At the RPBE at r2SCAN's lattice level, N at an interstitial site adjacent to a Sn substitutional in diamond cubic Si (charge 0, Cs symmetry, local vibrational mode: the 2nd highest of 3) shows a harmonic frequency calculated in the 64-atom host supercell with one k-point of 753 cm⁻¹.
At the r2SCAN+rVV10 level, a (001)-oriented ferroelectric KNbO<sub>3</sub> film (P4mm) sandwiched between short-circuited nickel-terminated NiAl(001) electrodes (17 cation planes thick, ending in KO, CsCl-type NiAl strained to fit the film, abrupt single-domain model, at the interface that the polarization points toward) (remark: not checked against measurements) shows an O(film)–Ni(electrode) contacts per unit interface area of 6.3 per nm², a shortest distance from a film oxygen atom to an electrode nickel atom of 1.97 Å, a mean interfacial bond length between film O and electrode Ni of 1.97 Å, a K(film)–Ni(electrode) contacts per unit interface area of 31.7 per nm², a shortest distance from a film potassium atom to an electrode nickel atom of 2.51 Å and a mean interfacial bond length between film K and electrode Ni of 3.34 Å.
According to r2SCAN+SOC, ZrGa2 (Cmmm) (r2SCAN structure, axes a < c < b) has a ρ₀λ product along a (constant mean free path approximation) of 14.4 ×10⁻¹⁶ Ω m², a ρ₀λ product along b (constant mean free path approximation) of 17.7 ×10⁻¹⁶ Ω m², a ρλ along the c axis at constant λ of 26.6 ×10⁻¹⁶ Ω m² and a product of bulk resistivity and electron mean free path ρ<sub>0λ</sub> (constant λ, conductivity averaged over directions) of 18.3 ×10⁻¹⁶ Ω m².
According to r2SCAN ΔSCF on r2SCAN+rVV10 geometries, a Hf atom (in Cl3Hf; bonded to 3 Cl, and to 2 O of the surface) of reacted HfCl4 (split into Cl3Hf (on Mo and O) and Cl (on Mo)) on Mo(110), with half a layer of O in threefold hollows (2×1) (coverage 0.89 per nm²) (remark: its lab check passed, but had no case like this; its calibration, in a metal, may not carry over; other products may be lower; less sure for a transition metal in a compound) has a Hf 4f7/2 core-level binding energy relative to E<sub>F</sub> (calibrated against one experimental peak) of 16.48 eV.
According to ωB97M-V//ωB97X-D3(BJ), the product complex for the gas-phase ligand-exchange reaction ZnCl<sub>2</sub> + Al(C<sub>2</sub>H<sub>5</sub>)<sub>3</sub> → Zn(C<sub>2</sub>H<sub>5</sub>)Cl + Al(C<sub>2</sub>H<sub>5</sub>)<sub>2</sub>Cl (singlet) (remark: not checked against measurements) has an enthalpy minus the summed enthalpies of the isolated reactants, all at 298 K of -160.3 kJ mol⁻¹.
According to LAK, La_Al in an amorphous-Al<sub>2</sub>O<sub>3</sub> stack between W(110) electrodes carrying 6.2×10¹⁴ additional O per cm² (9.5 Å from the electrode's outer plane at interface 1, in the amorphous Al2O3, at a site bonded to 5 O, 8.8×10¹³ per cm²) (remark: one site in one model; unstable Bader basins) has a Bader charge transfer from defect to electrode, in electrons gained by the electrode of 0.00 and a Q<sub>Bader</sub>(La) of 2.18 e.
At the HSE06-D3(BJ)//r2SCAN+rVV10 level, the reaction Ru(tmm)(CO)3 → Ru(tmm)(CO)2* + CO (Ru(tmm)(CO)3 = tricarbonyl(trimethylenemethane)ruthenium) on Si<sub>0.5</sub>Ge<sub>0.5</sub>(100)-(2×1) with the dangling bond of each dimer atom saturated by one H (1.22 nm² cell) (remark: r2SCAN+rVV10 missed its lab check on barriers; one random arrangement of the alloy) shows an E<sub>TS</sub> − E<sub>IS</sub>, with the adsorbed state as initial state (IS) of 1.71 eV and an E<sub>TS</sub> relative to the separated reactants of 1.16 eV.
According to scalar-relativistic CCSD(T), an isolated pair of neutral C and Ta atoms (lowest electronic state found, relative to the separate atoms) (remark: not checked against measurements) has a potential energy of interaction with the atoms 0.2 Å apart of 6991.2 eV, a potential energy of interaction with the atoms 0.25 Å apart of 4249.7 eV, a potential energy of interaction with the atoms 0.3 Å apart of 2768.3 eV, a potential energy of interaction with the atoms 0.35 Å apart of 1869.1 eV, a potential energy of interaction with the atoms 0.4 Å apart of 1292.1 eV and a potential energy of interaction with the atoms 0.45 Å apart of 915.9 eV.
According to r2SCAN+rVV10, a gain peak (mostly the antisymmetric deformation of CH3 bonded to C) in the infrared difference spectrum (after less before, reacting groups only, field normal to the surface, 20 cm-1 line width) of the step OH* + EtSH → SEt* + H2O on hydroxylated m-HfO<sub>2</sub>(-111) with 2.3 terminal and 2.3 bridging OH groups per nm² (1.3 nm² cell) (remark: such values missed their lab check in r2SCAN+rVV10; the product may have lower forms) has a harmonic vibrational frequency of 1469 cm⁻¹.
According to a collision-limit estimate on ωB97M-V//PBE0-D3(BJ), the gas-phase reaction WBr3 → WBr2 + Br (remark: not checked against measurements; a ground state's spin is unsure) has an upper limit of log10 k∞ (k∞ in s⁻¹) at 200 °C of -22.1, an upper limit of log10 k∞ (k∞ in s⁻¹) at 300 °C of -15.2 and an upper limit of log10 k∞ (k∞ in s⁻¹) at 400 °C of -10.4.
According to harmonic transition-state theory on RPBE//rev-vdW-DF2, the Langmuir–Hinshelwood step cyclo[CH(O)CHCHCHCHCHCHCH](a) + O(a) → cyclo[C(O)CHCHCHCHCHCHCH](a) + OH(a) over Cu(111) has a 200 °C forward rate constant per site at unit coverages, log10(k/s⁻¹) of 9.1, a 300 °C forward rate constant per site at unit coverages, log10(k/s⁻¹) of 9.9, a 400 °C forward rate constant per site at unit coverages, log10(k/s⁻¹) of 10.4 and a log10 of the reverse rate coefficient in s⁻¹ per surface site at 300 °C, for unit coverages of the reacting species of -0.2.
At the RPBE//rev-vdW-DF2 level, the reaction cyclo[CH2CH2CHCHCH]* → CpH* + H* on Rh(111) (remark: not checked against measurements) shows a ΔE<sub>rxn</sub> (species adsorbed separately) of -0.24 eV.